Calculated properties

5-atom Bi nucleus on a Ta(110) substrate, most stable structure located, not reacted with the substrate by RPBE (remark: the same calculation in r2SCAN+rVV10 missed its lab check; a larger cell may hold a lower, longer shape) => energy gain per atom on clustering of isolated adatoms (positive if clustering is favorable) 0.01 eV, ΔE for detaching one adatom to infinite separation on the surface -0.08 eV, E_bind per atom, free-atom reference (positive = stable) 3.62 eV, splitting energy into 3-atom + 2-atom adsorbed clusters -0.08 eV
monoclinic ZrO2 [P21/c], C on O's site next to Si on Zr's site, charge -2, on the O site with 4 Zr at 2.15 to 2.27 Å, atom: C with 1 Si at 1.81 Å and 3 Zr at 2.24 to 2.25 Å, part of the defect by r²SCAN => ground-state partial charge on carbon from Bader analysis -2.09 e
gaseous NHBr2, name: dibromoamine by r2SCAN-D4//ωB97X-D3(BJ) (remark: not checked against measurements) => adiabatic IE 8.98 eV, E(neutral) − E(anion) with both at the neutral equilibrium geometry 0.84 eV, adiabatic EA (anion relaxes to weakly associated fragments) 2.45 eV, vertical detachment energy (VDE) of the anion as a loosely bound fragment complex 3.80 eV
an O vacancy holding two H in amorphous In-Ga oxide (In:Ga = 1:5), mean over sites by HSE06 (relaxed in HSE06) (remark: a learned potential made the glass; not checked against measurements; the RPA puts such levels lower in energy) => (2+/0) defect level below the bottom of the conduction band 0.00 eV, position of the +2/0 charge-state transition below the conduction band bottom, once each charge state has taken any downhill hop 0.02 eV
non-crystalline In–Ga–Zn oxide with [In]:[Ga]:[Zn] = 3:1:2, O atom (bonded to 2 In and 1 Zn; 2.78 Å from the defect) at interstitial H (charge -1; as H on metal; nearest metals Zn at 1.8 Å, In at 1.9 Å, Zn at 2.5 Å, In at 2.7 Å and Ga at 3.3 Å) by r²SCAN (remark: not checked against measurements; a learned potential made the glass; usually not the lowest form at this charge; includes a lasting rearrangement of the glass; without the cell's charged background, about 0.2 eV higher per unit of positive charge; with the core hole its sign may differ) => initial-state contribution to the O 1s binding energy shift from the average over O atoms in the defect-free film -0.40 eV, initial-state ΔBE(O 1s) vs. the same atom without the defect -0.03 eV
W (110), bare, reaction triazole → C2H2N3* + H* (by N-H scission; triazole = 1,2,4-triazole), in-plane cell area 1.13 nm², pressure of the gas 10 Pa by transition-state theory on r2SCAN+rVV10 (remark: this method missed its lab check on sticking probabilities; with estimated vibrations) => log10 of the first-order pre-exponential factor for reaction of the adsorbed species in s⁻¹ at 250 °C 14.5, common logarithm of the forward reaction rate coefficient (per second, from the adsorbed state) at 250 °C 3.1
RuSi [Pm-3m], free-standing 0.62 nm thick (110) film, 3 atomic layers, 300 K, current along [1-10] by RPBE on rescaled r2SCAN geometries (remark: not checked against measurements) => conductance per unit width in the ballistic limit 6.75 G₀/nm, ballistic conductance per unit area 0.837 ×10¹⁵ S/m², (G_bal/A)/(G_bal/A)_bulk 1.90, (σ/τ)/(σ/τ)_bulk at equal constant τ 1.10
α-quartz silica [P3_221], Ir incorporated on the Si sublattice (Ir(Si)), total magnetic moment 2 μB for q = -1 and 1 μB for q = -2 by DD-r2SCAN (remark: such values missed their lab check) => vertical emission energy for radiative electron capture at charge state -1 1.12 eV, vertical electron photoionization energy of the defect in charge state -2 3.55 eV, vertical optical emission energy, defect to valence band, charge -2 before capture 7.03 eV, vertical photoionization energy for hole emission from charge state -1 9.46 eV
reaction Ni(Me-amd)* → Ni* + Me-amd* on Al/Ni-terminated NiAl(110) precovered with 4.3 CN per nm², 0.94 nm² cell, Me-amd: N,N'-dimethylacetamidinate by optB88-vdW//rev-vdW-DF2 (remark: the same calculation in rev-vdW-DF2 missed its lab check on clean surfaces' barriers; the layer rearranges into a higher form than its reference, and a lower one may exist; the saddle has no imaginary mode on a rigid slab; the search may have missed a lower arrangement of the layer) => reverse activation barrier from the separately adsorbed products 0.61 eV
SiMe3(NHSiMe3) adsorbed on bare Si0.5Ge0.5(100), with buckled dimers (p(2×2)), coverage 0.82 per nm², intact by HSE06-D3//r2SCAN+rVV10 (remark: the same calculation in r2SCAN+rVV10 missed its lab check; one random arrangement of the alloy) => adsorption energy E_ads (negative = exothermic) -1.27 eV
alumina (Al2O3) [R-3c], corundum lattice, balanced biaxial tensile strain parallel to (0001), unconstrained out of plane by RPBE => average in-plane true stress at 12% biaxial strain 40.9 GPa, average in-plane true stress at 14% biaxial strain 43.9 GPa
non-crystalline In–Ga–Zn oxide with [In]:[Ga]:[Zn] = 3:1:1, O atom (bonded to 2 In, 1 Ga and 1 Zn; to 3 In and 1 Ga without the defect; 3.57 Å from the defect) at interstitial H (charge -1; as a hydroxyl; nearest metals Ga at 2.3 Å, In at 2.5 Å, In at 2.5 Å, In at 2.8 Å and Ga at 2.9 Å) by HSE06 on r2SCAN geometries (remark: such values missed their lab check; a learned potential made the glass; it may ionize in a larger cell; metals trap two of the electrons, and in HSE06 such forms are almost never as stable as charge +1; includes a lasting rearrangement of the glass) => nuclear quadrupole coupling constant C_Q of ¹⁷O 1.87 MHz
B2 C1 Ir2 La1 [I4/mmm], cell and coordinates from the r²SCAN meta-GGA by HSE06 + Boltzmann transport with a constant mean free path (remark: the same calculation in r2SCAN missed its lab check) => ordinary RH at 295 K (H ∥ a, low-field limit, negative if electron-like) 3.61 ×10⁻¹⁰ m³/C, 295 K low-field ordinary Hall coefficient (B along c, electrons negative, holes positive) 2.52 ×10⁻¹⁰ m³/C, direction-averaged ordinary low-field Hall coefficient RH at 295 K (negative for electrons) 3.24 ×10⁻¹⁰ m³/C
amorphous In-Zn-O with In:Zn = 1:3, Zn atom (neighbours O at 1.92, 1.94 and 1.96 Å; H at 1.63 Å; nearest metal Zn at 2.85 Å; 1.63 Å from the defect) at interstitial H (charge 0; as H on metal; nearest metals Zn at 1.6 Å, Zn at 1.7 Å, Zn at 2.8 Å, In at 2.9 Å and Zn at 3.4 Å) by LAK on r2SCAN geometries (remark: a learned potential made the glass; the structure isn't a minimum in HSE06; the isotropic part lacks core polarization; this form is never the stable one in HSE06) => ⁶⁷Zn Fermi contact coupling constant -60.0 MHz, zinc-67 principal hyperfine parameter A of smallest magnitude -47.0 MHz, intermediate-magnitude ⁶⁷Zn A-tensor principal component -49.0 MHz, principal value of A(⁶⁷Zn) with the largest magnitude -83.0 MHz
[Ca(OH)2(H2O)6] in aqueous solution, distorted dodecahedral, singlet by B3LYP-D4/C-PCM with no outer waters => d(Ca–OH) 2.390 angstrom, min. Ca–water bond length 2.427 angstrom, length of the longest calcium–water bond 2.595 angstrom
bare monoclinic HfO2(-111), ordered monolayer of the sulfonic acid C10H5F17O3S (R-SO3H → RSO3* + H*, R = 1H,1H,2H,2H-perfluorodecyl, H* on a surface anion), 2.29 molecules per nm², 1 per cell by r2SCAN+rVV10 on rev-vdW-DF2 geometries (remark: this kind of calculation missed its lab check; such changes were mostly too negative) => vacuum level shift ΔE_vac on coating, excluding band bending -0.33 eV
Rh2P [Fm-3m] by r2SCAN with spin–orbit coupling (remark: not checked against measurements) => square of the Drude plasma energy, (ħω_p)² 46.3 eV²
Zn+Nb co-substituted GaN in the zinc blende structure (cation site fractions: Zn 25%, Nb 12.5%), fully relaxed Ga30Zn12Nb6N48 supercell, one special quasi-random structure by r²SCAN (remark: not checked against measurements) => E − Ewz 42.0 meV per formula unit
V_O defect in a stack of m-HfO2(010) sandwiched between TiN(001) electrodes, with added O at an areal density of 7.5 nm⁻², mixed Hf/Ti site (2 Hf, 1 Ti), 2.1 Å from the electrode's outermost plane at interface 2, 9.4×10¹³ cm⁻² by HSE06 (remark: one site in one model; includes a wider rearrangement of the stack; only its sign was checked against measurements) => electron Schottky barrier shift (positive if the effective work function rises) -0.11 eV
Mo(110), with half a layer of O in threefold hollows (2×1), surface Mo atom (bonded to 2 O and 10 Mo, and to N of the adsorbate; 1.1 Å below the adsorbate-free surface's top heavy atom) beside the adsorbed product of the step N2H4 → NHNH2* + H* (N2H4 dissociates at a bond to H), coverage 0.89 per nm² by r2SCAN on r2SCAN+rVV10 geometries (remark: the product may have lower forms) => Bader effective charge of molybdenum in the ground state 0.83 e, final-state Bader charge of Mo, including the core-hole charge 0.36 e
gaseous ScH2, name: scandium dihydride by ωB97X-D3(BJ) => harmonic wavenumber of normal mode 1 of 3 in order of increasing frequency 471 cm-1, harmonic wavenumber of normal mode 2 of 3 in order of increasing frequency 1481 cm-1, harmonic wavenumber of normal mode 3 of 3 in order of increasing frequency 1505 cm-1
non-crystalline In–Ga–Zn oxide with [In]:[Ga]:[Zn] = 4:1:1, O atom (bonded to 3 In and 1 Zn; 3.91 Å from the defect) at an O vacancy holding one H (charge -1; as H on metal; the missing O was bonded to 2 In and 1 Ga; nearest metals In at 1.7 Å, In at 1.8 Å, In at 2.1 Å, In at 3.0 Å and In at 3.6 Å) by r²SCAN (remark: such values missed their lab check; a learned potential made the glass; it may ionize in a larger cell; metals trap two of the electrons, and in HSE06 such forms are almost never as stable as charge +1) => nuclear quadrupole coupling constant C_Q of ¹⁷O 2.42 MHz, EFG asymmetry parameter η 0.85
La1 Zn5 [P6/mmm], cell and coordinates from the r²SCAN meta-GGA by HSE06 => G/A (ballistic) across (0001) 0.467 ×10¹⁵ S/m², G/A (ballistic) across (10-10) 0.365 ×10¹⁵ S/m², G/A (ballistic) across (11-20) 0.375 ×10¹⁵ S/m², G/A (ballistic) across (10-11) 0.460 ×10¹⁵ S/m²
gaseous SnCl2(NEtMe), name: dichloro(ethylmethylamido)tin by ωB97X-D3(BJ) => maximum Hirshfeld spin population on a single Cl atom 0.03, Hirshfeld spin population of the ethylmethylamido group 0.96